Simulation summary

wurtzite AlP, (101̄0) facet, 10.0 Å thin film / r²SCAN / average nearest-neighbor distance 2.315 Å / distance between the top and bottom atomic planes of the slab 8.161 Å / shortest interatomic contact 2.242 Å
PbHfNP (R3m), sheet, 3 layers / PBE+D3(BJ) / average nearest-neighbor distance 2.436 Å / geometric thickness (center to center of the outermost atoms) 19.03 Å / mean interlayer spacing ⟨d⟩ 7.266 Å
NiPt (#166), (112̄0) facet, 8.0 Å thin film / PBEsol / average nearest-neighbor distance 2.518 Å / distance between the top and bottom atomic planes of the slab 6.611 Å / shortest interatomic contact 2.456 Å
RePtS2Te2 (Imm2), (110) surface, 15.3 Å film / PBEsol / average nearest-neighbor distance 2.430 Å / distance between the top and bottom atomic planes of the slab 12.66 Å / shortest interatomic contact 2.216 Å
HfZr₂N₃ (#139), (0 0 1) facet, 13.6 Å thin film / PBEsol / average nearest-neighbor distance 2.213 Å / distance between the top and bottom atomic planes of the slab 11.39 Å / shortest interatomic contact 2.129 Å
CoPdSi₂ (#4), (0 0 1) facet, 9.3 Å thin film / PBE / average nearest-neighbor distance 2.349 Å / distance between the top and bottom atomic planes of the slab 8.170 Å / shortest interatomic contact 2.281 Å
mitrofanovite Pt₃Te₄, (101̄1) facet, 6.9 Å thin film / PBE / average nearest-neighbor distance 2.622 Å / distance between the top and bottom atomic planes of the slab 6.042 Å / shortest interatomic contact 2.579 Å
MoC (#216), (1 1 0) facet, 11.5 Å thin film / PBEsol / average nearest-neighbor distance 1.980 Å / distance between the top and bottom atomic planes of the slab 10.23 Å / shortest interatomic contact 1.917 Å
Co₂NiSi₆ (#164), (112̄0) facet, 3.8 Å thin film / PBEsol / average nearest-neighbor distance 2.271 Å / distance between the top and bottom atomic planes of the slab 2.083 Å / shortest interatomic contact 2.251 Å
Ti2TaW3 (P3m1), (11-20) surface, 9.0 Å film / r²SCAN / average nearest-neighbor distance 2.649 Å / distance between the top and bottom atomic planes of the slab 6.804 Å / shortest interatomic contact 2.590 Å
TaSe₂ (#194), two-dimensional crystal, 3-layer slab / PBE+D3(BJ) / average nearest-neighbor distance 2.596 Å / geometric thickness (center to center of the outermost atoms) 16.08 Å / mean interlayer spacing ⟨d⟩ 6.355 Å
Hf₂SSeTe₂ (#8), two-dimensional crystal, 1-layer slab / PBE+D3(BJ) / average nearest-neighbor distance 2.675 Å / geometric thickness (center to center of the outermost atoms) 3.783 Å / a-axis length 3.743 Å / unit-cell edge length b 6.565 Å
NaGdO₂ (#141), (0 0 1) facet, 5.3 Å thin film / PBE / average nearest-neighbor distance 2.281 Å / distance between the top and bottom atomic planes of the slab 3.039 Å / shortest interatomic contact 2.207 Å
WC-type TaC, (112̄0) facet, 10.7 Å thin film / PBE / average nearest-neighbor distance 2.187 Å / distance between the top and bottom atomic planes of the slab 8.890 Å / shortest interatomic contact 2.048 Å
IrSn4 (Ccce), (110) surface, 11.3 Å film / PBE / average nearest-neighbor distance 2.712 Å / distance between the top and bottom atomic planes of the slab 10.38 Å / shortest interatomic contact 2.673 Å
TaW (Cmmm), (100) surface, 6.4 Å film / PBEsol / average nearest-neighbor distance 2.644 Å / distance between the top and bottom atomic planes of the slab 4.700 Å / shortest interatomic contact 2.628 Å
Ta₂NbGe₆ (#21), (0 0 1) facet, 6.7 Å thin film / PBEsol / average nearest-neighbor distance 2.644 Å / distance between the top and bottom atomic planes of the slab 4.804 Å / shortest interatomic contact 2.572 Å
LaCuSb₂ (#129), (1 0 0) facet, 6.5 Å thin film / PBEsol / average nearest-neighbor distance 2.817 Å / distance between the top and bottom atomic planes of the slab 4.791 Å / shortest interatomic contact 2.538 Å
ScInS₃ (#8), (0 1 0) facet, 5.7 Å thin film / PBE / average nearest-neighbor distance 2.440 Å / distance between the top and bottom atomic planes of the slab 6.689 Å / shortest interatomic contact 2.317 Å
TiSSe (#186), two-dimensional crystal, 1-layer slab / PBE+D3(BJ) / average nearest-neighbor distance 2.472 Å / geometric thickness (center to center of the outermost atoms) 3.128 Å / a-axis length 3.376 Å
rocksalt LuN, (0 0 1) facet, 9.4 Å thin film / PBEsol / average nearest-neighbor distance 2.268 Å / distance between the top and bottom atomic planes of the slab 6.931 Å / shortest interatomic contact 2.266 Å
rutile IrO₂, (1 0 0) facet, 4.5 Å thin film / PBEsol / average nearest-neighbor distance 1.938 Å / distance between the top and bottom atomic planes of the slab 4.027 Å / shortest interatomic contact 1.936 Å
ordered Mg₀.₅Cd₀.₅Te (#160), (112̄0) facet, 4.6 Å thin film / PBEsol / average nearest-neighbor distance 2.724 Å / distance between the top and bottom atomic planes of the slab 2.796 Å / shortest interatomic contact 2.720 Å
ReSTe (#216), (0 0 1) facet, 5.0 Å thin film / r²SCAN / average nearest-neighbor distance 2.456 Å / distance between the top and bottom atomic planes of the slab 3.349 Å / shortest interatomic contact 2.301 Å